CsLi2H6N3 (space group No. 63), Ge substitutional on N (5-fold site), sublattice concentration 1/12 / GGA-PBEsol / net spin moment of the cell: 1 μB
LiBrF4 (space group No. 82), S substitutional on Br, doped with 25% sulfur / GGA-PBEsol / net spin moment of the cell: 1 μB / largest spin moment on one atom: 0.337 μB
InCoTiSe3 (space group No. 11), neutral vacant In site, supercell of 36 atoms / HISS / net spin moment of the cell: 11.46 μB / largest spin moment on one atom: 1.931 μB
USb2O6 (space group No. 12), neutral vacant O site (next to 1 U), supercell of 36 atoms / MS-PBEl / net spin moment of the cell: 2 μB / largest spin moment on one atom: 1.408 μB